Crystal; Space group; Theory; G [GPa]; Young's modulus of elasticity [GPa]
gadolinium metaborate; C2/c, #15; r²SCAN; 45; 121